First-principles data

Within r²SCAN+rVV10, the etch step (*N)2(*NH)SiCl + HF(g) + H2O(g) → (*N)2(*NH)SiF + HCl(g) + H2O(g) (HF replacing Cl, with H2O as the proton's relay) on β-Si₃N₄(0001) surface with 6.0 Cl atoms and 6.0 NH groups per nm² (1.50 nm² cell) (remark: one edge is a state of the slab's back) is found to have a highest occupied orbital energy of the initial slab on the absolute vacuum scale of -6.42 eV, a LUMO level of the slab before the etch step (E_vac = 0) of -1.85 eV and a slab HOMO energy vs. vacuum after reaction, with any gas-phase product removed of -6.41 eV.

A palladium atom occupying a gallium lattice site in beta-Ga₂O₃ [C2/m] (on the Ga site with 6 O neighbours at a mean 2.00 Å, net spin 0 μB at charge +1 and 1 μB at charge 0) was studied in HSE06 hybrid DFT (remark: from an extrapolated curve; such barriers missed their lab check, and real ones can be far lower), where its electron capture barrier E_b (classical, CCD, initial charge state q = +1) equals 0.08 eV.

the reaction Ni(Me-amd)2* → Ni(Me-amd)* + Me-amd* on Ni/Si-terminated NiSi(111) precovered with 5.2 Cl per nm² (1.54 nm² cell, Me-amd: N,N'-dimethylacetamidinate) was studied in harmonic transition-state theory on r²SCAN+rVV10//rev-vdW-DF2 (remark: the same calculation in rev-vdW-DF2 missed its lab check on clean surfaces' barriers; the saddle has no imaginary mode on a rigid slab; the surface itself rearranges; the layer rearranges into a higher form than its reference, and a lower one may exist; the search may have missed a lower arrangement of the layer; may be too fast, as any rise to the separated fragments isn't counted), where its log10 γ (reaction probability per gas-phase collision with the surface, no blocking by the layer, 300 °C) equals 0.0.

A complex of a magnesium atom occupying a hafnium lattice site and a titanium atom occupying a hafnium lattice site in HfZrO₄ [Pc] (an ordered alloy, in its lowest form at each charge) was studied in DD-r²SCAN (remark: the pair may not be bound; the supercell may bias an open shell's anisotropy; not checked against measurements), where its P_min (q = -3, E_F at VBM), lowest principal value of the elastic dipole tensor P_ij (P > 0 for expansion) equals -2.2 eV, its middle of the three eigenvalues of the elastic dipole P, charge state q = -3, Fermi level pinned at the VBM, P > 0 for expansion equals 7.1 eV and its P_1 in the -3 charge state for E_F = E_v (elastic dipole principal values ordered P_1 ≥ P_2 ≥ P_3, positive for dilatation of the crystal) equals 8.4 eV.

The recoil ejection of SiH from the surface of Si₀.₅Ge₀.₅(100)-2×1:H (one per dimer atom) + O (3.3 per nm²) (kick along the outward normal to the group SiH as a whole, which has 1 Si-Ge and 2 Si-O bonds to the surface and whose Si lies 1.36 Å below the highest atom, 1.22 nm² cell at 0 K) was studied in r2SCAN meta-GGA (remark: Bader's method divides the host's own bonds unreliably), where its QTAIM charge of the kicked Si atom prior to the kick equals 2.39 e and its mean Bader charge ⟨q_Ge⟩ of its bonding partners before the recoil equals 0.06 e.

Within optB88-vdW//rev-vdW-DF2, the reaction cyclo[C(CHCH)CHCHCHCH]* → cyclo[C(CHC)CHCHCHCH]* + H* on Al-terminated Ni₂Al₃(101̄1) (remark: not checked against measurements) is found to have a ΔE of reaction with adsorbates at infinite separation of -0.25 eV.

Within binary-encounter-Bethe (BEB) theory on G0W0 levels//ωB97X-D3(BJ), gaseous GeHEt3 (name: triethylgermane) (remark: this method missed its lab check) is found to have a maximum total ionisation cross section by electron impact of 22.6 Å².

the second intermediate of the SiF₃–NHSiH₃ cluster (modelling silicon nitride) during aqueous cleavage of its Si–N bond by F⁻ (2 further explicit waters, etchant at 1 mol/L, associative path; at this point: adduct) was studied in ωB97M-V/SMD//B3LYP-D4, where its Wiberg index of the scissile Si–N bond to the leaving group equals 0.61, its q_IAO(central Si) equals 1.95 e, its q_IAO(leaving N) equals -1.17 e and its Wiberg bond order of the new Si–O bond equals 0.32.

the reactant-side complex (gas-phase protolysis, W(OH)₃F₃ + H₂O → W(OH)₄F₂ + HF) (singlet) was studied in ωB97X-D3(BJ), where its W-F bond length (bond that breaks during the reaction) equals 1.88 Å, its Mayer bond index of the W-F bond that the reaction cleaves equals 0.99, its H-O bond length (bond that breaks during the reaction) equals 0.98 Å, its Mayer bond index of the H-O bond that the reaction cleaves equals 0.96, its tungsten–oxygen distance for the bond that the reaction forms equals 3.74 Å and its bond order (Mayer) of the W–O bond formed on going from reactants to products equals 0.03.

(CH₃)₂NNH₂(ads) → N(CH₃)₂(ads) + NH₂(ads) on EtCp-precovered Rh(111) (1.9 (EtCp) per nm²) (1.57 nm² cell) was studied in optB88-vdW//rev-vdW-DF2 (remark: the same calculation in rev-vdW-DF2 missed its lab check on clean surfaces' barriers; any barrier to entering the layer is left out), where its E_TS relative to the gas-phase reactant equals -1.00 eV.

Within r2SCAN meta-GGA, an excess Ir atom in non-crystalline Ta₃N₅ (charge +3, Fermi level at mid-gap, mean over cells' lowest sites) (remark: not checked against measurements; a learned potential made the glass) is found to have a solution energy with bulk iridium as the reference state of 0.06 eV and a dissolution energy with respect to a free Ir atom of -7.04 eV.

Within HSE06-D3(BJ)//r²SCAN+rVV10 with a ωB97M-V cluster correction, the reaction O-H* + O-Mg(EtCp)* → (O)2Mg* + EtCpH (later ligand exchange; following O-H* + Mg(EtCp)2 → O-Mg(EtCp)* + EtCpH; the grafted Mg is bonded to one O and one OH of the surface) on amorphous SiO2 with 4.1 OH per nm² (1.45 nm² cell) (remark: not checked against measurements; one patch of a glass that a learned potential made) is found to have an E(separated products) − E(initial state) of 2.14 eV, a surface reaction energy before desorption of the gaseous product of 0.08 eV and a ΔE_des (gaseous product) of 2.06 eV.

atomic H on acac-precovered Ir(211) (1.6 acac/nm²) (1.82 nm² cell, acac: acetylacetonate) was studied in RPBE//rev-vdW-DF2 (remark: the same calculation in rev-vdW-DF2 missed its lab check on clean surfaces; the layer has a lower arrangement that the search missed; the search may have missed a lower arrangement of the layer), where its E_form (ref. H₂(g)) equals -0.62 eV.

rutile GeO₂ (P42/mnm) containing 2.2×10²¹ cm⁻³ substitutional W on Ge sites (6.25% site fraction) (periodic array of neutral dopants, at the undoped r2SCAN lattice, site symmetry mmm, no spin-orbit coupling) was studied in HSE06 on r²SCAN geometries (remark: not checked against measurements; another form is close in energy, and other methods may prefer it), where its calculated Ē(lowest majority-spin W d gap level) − E_VBM equals 2.02 eV, its calculated bottom of the lowest majority-spin W d level in the gap (above the valence band edge) equals 2.01 eV, its calculated lowest majority-spin W d defect level in the band gap, top relative to the VBM equals 2.04 eV, its filling of the lowest in-gap W d level (majority spin) equals 100 % and its share on W of the lowest majority-spin W d level in the gap equals 77 %.

N on O's site next to a vacancy of In in bixbyite In2O3 [Ia-3] (charge 0, spin 1, on the In site with 6 O at a mean 2.19 Å, about C1 symmetry, nucleus: In with 5 O at 2.12 to 2.16 Å, 3.42 Å from the atom with the most spin) was studied in PBEsol on HSE06 geometries (remark: the isotropic part lacks core polarization), where its isotropic part of the ¹¹⁵In hyperfine interaction equals 48.1 MHz and its ¹¹⁵In anisotropic HF coupling A_aniso (A∥ = A_iso + 2A_aniso) equals 4.04 MHz.

Within HSE06 on r²SCAN geometries, a Zn atom (bonded to 5 O; 3.17 Å from the defect) at an O vacancy (charge 0; the missing O was bonded to 1 In and 2 Ga; nearest metals Ga at 1.6 Å, Ga at 1.8 Å, In at 2.5 Å, Ga at 3.0 Å and Zn at 3.2 Å) in amorphous oxide with a metal composition of In:Ga:Zn = 1:3:2 (remark: such values missed their lab check; a learned potential made the glass) is found to have a ⁶⁷Zn NQCC (C_Q) of 20.9 MHz.

The removal of one surface atom as Pd(g) on initially bare Pd(100), after adsorbing 6.6 Cl per nm² (1.21 nm² cell) was studied in r²SCAN+rVV10 (remark: not checked against measurements; an upper bound; its electronic state is in doubt; r2SCAN+rVV10's magnetism here may be an artefact), where its minimum removal energy over the sites sampled, any ligands coming from the surface equals 4.71 eV.

A complex of an aluminum atom occupying a silicon lattice site and a titanium atom occupying a hafnium lattice site in zircon-type HfSiO₄ (in its lowest form at each charge) was studied in HSEsol (remark: not checked against measurements), where its (−/0) charge transition level above the VBM equals 0.65 eV, its pressure coefficient of the energy separation from the VBM up to the (0/-1) level equals -1 meV/GPa and its pressure coefficient of the (0/-1) transition level relative to the conduction band, as depth below the CBM equals 24 meV/GPa.

Within r2SCAN meta-GGA, a near-interface Si dangling bond with three C neighbours at nitrided SiO₂ on the (0001) and (000-1) faces of 4H-SiC (0.7 Å into the 4H-SiC from interface 1, the Si face, (0001), of 4H-SiC against nitrided SiO2, total charge 0, reaction: Si-H + HF → Si-F + H2) (remark: one path at one site in one model; the products have a lower arrangement; only H's modes are counted; not checked against measurements) is found to have a vibrational zero-point term in the forward activation barrier for ¹H of -0.129 eV, a ΔZPE of the forward barrier for D of -0.091 eV, a zero-point vibrational energy correction to the reverse activation barrier, ordinary hydrogen (¹H) of -0.006 eV, a zero-point energy correction to the reverse barrier for deuterium of -0.004 eV, a reaction ZPE change, products minus reactants, with ¹H of -0.123 eV and a zero-point energy correction to the reaction energy, with deuterium of -0.087 eV.

The defect pair of interstitial oxygen and off-center chlorine substituting for ruthenium in elemental ruthenium [P6₃/mmc] (supercell: 96 sites, separation: 2.18 Å, shared host neighbors: none, Ru neighbors: 3 for Cl, 3 for O) was studied in r2SCAN meta-GGA, where its minimum O-Ru distance equals 1.90 Å.

CHCHCHCHCHCH_ads on platinum (111) was studied in optB88-vdW//rev-vdW-DF2 (remark: the same calculation in rev-vdW-DF2 missed its lab check), where its ΔE_form (ref. CH₄(g) and H₂(g)) equals 5.51 eV.

A complex of a lanthanum atom occupying a hafnium lattice site and a zirconium atom occupying a hafnium lattice site in monoclinic HfO₂ [P2₁/c] (charge -1, atom: Zr with 7 O at 1.97 to 2.26 Å, part of the defect) was studied in PBEsol ΔSCF on r²SCAN geometries (remark: such values missed their lab check, which had only other elements), where its Zr 3d core-level shift with respect to Zr_Hf in the 0 charge state equals -0.34 eV.

The etch step (*P)2(*PF)GaF → the surface without it + GaF(g) (GaF leaving; once the site has reacted with 1 F2) on clean (110) surface of GaP (1.25 nm² cell) was studied in rev-vdW-DF2//r²SCAN+rVV10 (remark: not checked against measurements; a spin crossing wasn't calculated; a structure isn't fully relaxed; it's only for a move to another site; its electronic state is in doubt; the saddle may be that of another motion), where its E_a equals 2.64 eV and its activation energy of the reverse reaction, measured from the adsorbed products equals 1.17 eV.

Within r²SCAN with half a core hole, an O atom (neighbours Zn at 1.93 Å (which has 4 O), Zn at 2.00 Å (4 O), In at 2.10 Å (5 O), Zn at 2.16 Å (5 O); 2.53 Å from the defect) at an O vacancy (charge +2; the missing O was bonded to 3 In and 2 Zn; nearest metals In at 2.5 Å, In at 2.5 Å, Zn at 2.5 Å, In at 2.6 Å and Zn at 2.7 Å) in non-crystalline In-Zn oxide of metal composition In:Zn = 1:5 (remark: such values missed their lab check; a learned potential made the glass) is found to have an O K-edge absorption onset shift relative to the same atom without the defect of -0.70 eV and an E_centroid(with defect) − E_centroid(without defect) for the same atom's O K-edge absorption of -0.25 eV.